First-principles data

With HSE, we obtain for a pair made of substitutional Lu on the Hf site and substitutional Lu on the Hf site (LuHf–LuHf) in monoclinic hafnia (remark: the host may rearrange around Lu_Hf–Lu_Hf(0)) a transition level above valence band (0/-2) of 1.16 eV and a transition level below conduction band (0/-2) of 4.53 eV.
With r²SCAN, we obtain for a (001) slab of tetragonal Sr₄Mg₃Ag (P4/mmm, tetragonal) (terminated by Sr over Mg, Sr and Ag) a work function of 2.71 eV.